Calculated properties

Compound	Symmetry	System	Method	Remark	Result
FePbSn	Ima2	no spin	HISS	-	density of states within about 0.4 eV of the Fermi level 0.265 states/eV per atom; energy relative to the ferromagnetic start 2326 meV per Fe atom
Zr3Ta5N8	Amm2	on the lattice of Ta5Nb3N8	DFT-PBEsol	-	density of states within about 0.4 eV of the Fermi level 0.312 states/eV per atom; shear modulus (Hill average) 215.2 GPa; Young's modulus (Hill average) 543.5 GPa; Poisson's ratio (Hill average) 0.263; longitudinal speed of sound in a polycrystal 7.217 km/s; transverse speed of sound in a polycrystal 4.095 km/s
Ru5Pt2Si2Ge2	P3m1	at 15 GPa	DFT-PBEsol	-	density of states within about 0.4 eV of the Fermi level 0.626 states/eV per atom
Mo5TaW2	P4/mmm	-	DFT-HSE06	-	density of states within about 0.4 eV of the Fermi level 0.367 states/eV per atom
WMo15	Pm-3m	-	DFT-HSE06	-	density of states within about 0.4 eV of the Fermi level 0.478 states/eV per atom; shear modulus (Hill average) 141.2 GPa; Young's modulus (Hill average) 365.3 GPa; elastic constant C11 532.0 GPa; elastic constant C12 177.0 GPa; elastic constant C44 121.0 GPa
LaCo2P	Cmmm	spins ferromagnetic	GAM	-	density of states within about 0.4 eV of the Fermi level 0.933 states/eV per atom; spin polarisation near the Fermi level -41.94 %; largest spin moment on one atom 1.059 μB
Ga2Al6P6BiSb	Cm	at 0.5 GPa	DFT (LDA)	doubtful: the average over energy may be far from the value at the Fermi level itself, and can even change the other way	density of states within about 0.4 eV of the Fermi level 0.111 states/eV per atom
HfNbSn2TaZr	C2	-	DFT-PBEsol	-	density of states within about 0.4 eV of the Fermi level 0.569 states/eV per atom
Ag2Co2CuNi	C2/m	-	HSEsol	-	density of states within about 0.4 eV of the Fermi level 0.273 states/eV per atom; spin polarisation near the Fermi level -17.55 %; largest spin moment on one atom 2.204 μB
Ge2Ni2Pd5Si2	P3m1	-	revTPSS	-	density of states within about 0.4 eV of the Fermi level 0.370 states/eV per atom
MnS2Se4Ta2	P3m1	no spin	MS-B86bl	-	density of states within about 0.4 eV of the Fermi level 0.710 states/eV per atom
spinel Ni3S4	-	at 4 GPa	LAK	-	density of states within about 0.4 eV of the Fermi level 0.556 states/eV per atom
DyPtSb	I-4m2	at 3 GPa	DFT-r2SCAN	-	density of states within about 0.4 eV of the Fermi level 1.175 states/eV per atom; largest spin moment on one atom 4.708 μB
Al5Fe6Mn	Cmmm	-3% biaxial strain in the (001) plane	DFT-PBEsol	-	density of states within about 0.4 eV of the Fermi level 1.194 states/eV per atom; largest spin moment on one atom 1.686 μB; mean in-plane stress, positive in tension -9.745 GPa
Ti2MnFe	P4/mmm	P4/mmm order with 67% unlike pairs	DFT-r2SCAN	doubtful	density of states within about 0.4 eV of the Fermi level 0.693 states/eV per atom; spin polarisation near the Fermi level -62.51 %; largest spin moment on one atom 1.298 μB; orbital moment of the most magnetic element 0.020 μB; energy relative to the Fm-3m order -6.868 meV/atom
Al5NbTi6	P2/m	+3% shear strain between [100] and [010]	DFT-PBEsol	-	density of states within about 0.4 eV of the Fermi level 0.839 states/eV per atom; energy relative to the unstrained cell 4.006 meV/atom; shear stress 2.692 GPa
HfPRh	Pnma	+3% biaxial strain in the (001) plane, other dimensions held	TM	doubtful	density of states within about 0.4 eV of the Fermi level 0.249 states/eV per atom
Co8TaY3	R3m	-	DFT (LDA)	-	density of states within about 0.4 eV of the Fermi level 1.386 states/eV per atom; largest spin moment on one atom 0.005 μB
As2La8S3Sb3	C2/m	+1% uniaxial strain along [001], other dimensions held	DFT-HSE06	-	density of states within about 0.4 eV of the Fermi level 0.304 states/eV per atom; energy relative to the unstrained cell 1.082 meV/atom; uniaxial stress, positive in tension 1.145 GPa
AcFeO4Sr	I4mm	spins parallel	DFT-r2SCAN	-	density of states within about 0.4 eV of the Fermi level 0.239 states/eV per atom; spin polarisation near the Fermi level -65.98 %; largest spin moment on one atom 3.831 μB
CuMoO4	P4/nbm	-	DFT-r2SCAN	-	density of states within about 0.4 eV of the Fermi level 0.524 states/eV per atom; spin polarisation near the Fermi level -87.10 %; largest spin moment on one atom 0.611 μB
C2I6La6Si	C2/m	on the lattice of Y6SiC2I6	rev-vdW-DF2	-	density of states within about 0.4 eV of the Fermi level 0.532 states/eV per atom
AlNb15	Pm-3m	-	OFR2	-	density of states within about 0.4 eV of the Fermi level 1.182 states/eV per atom
MgNi2Te3	P6_322	+0.8% biaxial strain in the (0001) plane	HISS	-	density of states within about 0.4 eV of the Fermi level 0.386 states/eV per atom; energy relative to the unstrained cell 0.923 meV/atom; mean in-plane stress, positive in tension 0.945 GPa